First-principles data

CaNbRh₂, (110)-oriented film, ≈9-Å-thick layer with the outermost Ca substituted by Sr, indices in the ordered crystal's lattice basis by v2-sregTM -> computed band gap 0.00 eV
Ti₂Sn (P6₃/mmc, No. 194), substitutional tungsten on the tin site, 1/12 substitution by HSE06 (remark: doubtful: it includes the strain energy of another functional's geometry) -> ΔE_sub 1.83 eV
VAu₃ (I4/mmm, No. 139), neutral gold-on-vanadium antisite defect, 32-site supercell, μ_Au at the Au-rich limit by SevenNet-l3i5 (machine-learned potential) (remark: doubtful: it relaxed to a cell whose proportions differ from the given one's by over 8%) -> defect formation energy 0.20 eV
NiPt, (001)-oriented film, thickness ≈ 8 Å, Ru substituted for the outermost Ni by PBEsol (remark: doubtful) -> net magnetic moment μ 0.32 μB/atom